1. (010)-oriented CrPd2Au6 surface (space group C2/m), 4.0 Å thick: WC (remark: not the ground state) electronic density of states near the Fermi level (within about 0.2 eV) 0.674 states/eV per atom, spin polarization around the Fermi energy 43.78 %, largest local magnetic moment (spin contribution) 4.112 μB
2. MgHf2Ir3 (space group P4/mmm), (101) surface, 6.0 Å film: MS0 electronic density of states near the Fermi level (within about 0.2 eV) 0.601 states/eV per atom
3. (10-10)-oriented ThPtAl surface (space group P-62m), 18.7 Å thick: r2SCAN+SOC electronic density of states near the Fermi level (within about 0.2 eV) 0.522 states/eV per atom
4. BaMgSnAs2 (space group Cmc21), (100) surface, 6.8 Å film: HSE06 electronic density of states near the Fermi level (within about 0.2 eV) 0.163 states/eV per atom
5. Zr3NbBi (space group C2/m): OFR2 electronic density of states near the Fermi level (within about 0.2 eV) 0.872 states/eV per atom
6. Ta2Se (space group P4/nmm), sheet, 1 layer: rVV10 electronic density of states near the Fermi level (within about 0.2 eV) 0.764 states/eV per atom
7. β-WP2: r2SCAN+SOC electronic density of states near the Fermi level (within about 0.2 eV) 0.172 states/eV per atom
8. Ir2CoAl, slab cut parallel to the (11-20) plane, approx. thickness 8 Å, Cu instead of the outermost Al: r²SCAN electronic density of states near the Fermi level (within about 0.2 eV) 0.812 states/eV per atom, spin polarization around the Fermi energy -8.85 %, largest local magnetic moment (spin contribution) 2.048 μB
9. (101)-oriented CaPd4Sn2 surface (space group I4/mcm), 5.8 Å thick: PBEsol electronic density of states near the Fermi level (within about 0.2 eV) 0.420 states/eV per atom
10. (100)-oriented CaCuBi surface (space group P4/nmm), 11.3 Å thick: PBEsol electronic density of states near the Fermi level (within about 0.2 eV) 0.187 states/eV per atom
11. (111)-oriented RhNi3 surface (space group Pm-3m), 4.1 Å thick: HSE06 electronic density of states near the Fermi level (within about 0.2 eV) 0.277 states/eV per atom, spin polarization around the Fermi energy -9.86 %, largest local magnetic moment (spin contribution) 1.192 μB
12. NiAgCu2 (space group R-3m), (11-20) surface, 5.2 Å film: r²SCAN electronic density of states near the Fermi level (within about 0.2 eV) 0.527 states/eV per atom, spin polarization around the Fermi energy -28.74 %, largest local magnetic moment (spin contribution) 0.706 μB